Computed values

Compound; Symmetry; Case; Method; Remark; Result; experimental value
trigonal YPdSn; P31m, No. 157; neutral tin-on-palladium antisite (next to 3 Sn and 6 Y), 27 atoms per supercell; HISS; -; density of states within about 0.4 eV of the Fermi level 0.275 states/eV per atom; -
tetragonal La2YNi; P4mm, No. 99; iron-for-nickel substitution, 1 of 8 replaced; r2SCAN+rVV10; -; density of states within about 0.4 eV of the Fermi level 1.156 states/eV per atom; -
chalcopyrite AgAlSe2; I-42d, No. 122; tantalum-for-aluminum substitution, 1 of 8 replaced; HSE06 hybrid DFT; -; "calculated widest gap near the Fermi level 1.177 eV; calculated gap between filled and empty levels 0.639 eV; net spin moment of the cell 2 μB; largest spin moment on one atom 1.315 μB"; undoped AgAlSe2 (chalcopyrite, I-42d): band gap 2.55 eV
orthorhombic TiNbRu3Al (010); Amm2, No. 38; 4.3 Å thick; rMS-RPBEl; doubtful: it includes the strain energy of another functional's geometry; surface energy 2.55 J/m2; -
tetragonal CaRuIrSi2 (100); I-4m2, No. 119; 8.2 Å thick; GGA-PBEsol; -; work function 4.38 eV; -
Sr2MgAu4Ge3; P-4m2; Ni substituting for Au (site 1 of 3), 1 in 16; HISS; -; density of states within about 0.4 eV of the Fermi level 0.322 states/eV per atom; -
tetragonal YHfGe; P4/nmm, No. 129; neutral yttrium-on-hafnium antisite, pure-element reservoirs, 24-atom supercell; PET-OMat-S (machine-learned potential); -; defect formation energy 0.42 eV; -
triclinic ordered LaSe0.75S1.25; P1, No. 1; -; r2SCAN meta-GGA; -; mean electron mass 0.42 m_e; -
cubic TaRuFeAl; F-43m, No. 216; osmium-for-iron substitution, 1 of 8 replaced; GGA-PBEsol; -; calculated gap between filled and empty levels 0.096 eV; -
Sn7Ge2Si7; P2; Bi substituting for Sn (site 4 of 5), 1 in 14; r2SCAN+SOC; -; density of states within about 0.4 eV of the Fermi level 0.178 states/eV per atom; -
monoclinic ZrCu4Al8; C2/m, No. 12; -; HSEsol; -; density of states within about 0.4 eV of the Fermi level 0.276 states/eV per atom; -
MgRu2Ge2; P4/mbm; Fe substituting for Ru, 1 in 12; r2SCAN meta-GGA; -; density of states within about 0.4 eV of the Fermi level 0.375 states/eV per atom; -
rhombohedral La2CoNiO6 (11-20); R-3, No. 148; 10.9 Å thick; GGA-PBEsol; doubtful; work function 5.23 eV; -
CaIrAl6; P4/mmm; -; DFT-LDA; doubtful: it includes the strain energy of another functional's geometry; energy of formation -0.43 eV/atom; -
MgCdTe2; Pmn21; (110) surface, 11.9 Å film; r2SCAN meta-GGA; -; calculated smallest direct gap 2.299 eV; -
monoclinic Ta5Se8; C2/m, No. 12; tellurium-for-selenium substitution (site 1 of 3), 1 of 16 replaced; r2SCAN meta-GGA; -; density of states within about 0.4 eV of the Fermi level 0.501 states/eV per atom; -
CoNi3; P4/mmm; (110) surface, 6.9 Å film; GGA-PBEsol; -; "density of states within about 0.2 eV of the Fermi level 1.470 states/eV per atom; spin polarisation near the Fermi level -74.18 %; largest spin moment on one atom 1.869 μB"; -
rhombohedral ordered In0.5Ga0.5S0.25Te0.75 (11-20); R3m, No. 160; 4.1 Å thick; HSE06 hybrid DFT; -; calculated band gap 1.10 eV; -
rhombohedral ordered BaIn1.5Ga0.5O4; R-3m, No. 166; -; GGA-PBEsol; -; "shear modulus (Hill average) 24.91 GPa; Young's modulus (Hill average) 69.87 GPa; Poisson's ratio (Hill average) 0.403; longitudinal speed of sound in a polycrystal 4.903 km/s; transverse speed of sound in a polycrystal 1.980 km/s; elastic Debye temperature 269.2 K"; -
tetragonal Rh2Pt3 (110); I4/mmm, No. 139; 3.9 Å thick; r2SCAN meta-GGA; -; work function 5.67 eV; -
CdSiP2 chalcopyrite; -; antimony-for-phosphorus substitution, 1 of 16 replaced; r2SCAN meta-GGA; -; substitution energy 1.06 eV; -
monoclinic ordered HgSe0.125S0.375Te0.5; C2, No. 5; -; MACE-MPA-0 (machine-learned potential); -; bulk modulus 36 GPa; -
rhombohedral Ba2PI; R-3m, No. 166; -; r2SCAN meta-GGA; -; energy of formation -1.77 eV/atom; -
monoclinic SrIn2I4 (100); C2/m, No. 12; 18.2 Å thick; mBEEF; doubtful: it includes the strain energy of another functional's geometry; surface energy 0.04 J/m2; -